Computed values

r2SCAN ΔSCF on r2SCAN+rVV10 geometries run on bare (111) slab of bixbyite-phase In2O3, surface In atom (bonded to 5 O, and to Cl of the adsorbate; 0.9 Å below the adsorbate-free surface's top heavy atom) beside intact adsorbed HfCl4, coverage 0.56 per nm² (remark: its lab check passed, but had no case like this; partly dissociated, with a bond stretched by over 18%; at best metastable, as a reacted form is lower) finished: binding energy offset of the indium 3d5/2 photoemission peak from the substrate's own peak = 0.21 eV, initial-state In 3d5/2 chemical shift referenced to the substrate signal = 0.14 eV, final-state (screening) contribution to the In 3d5/2 binding energy shift from the substrate line = 0.07 eV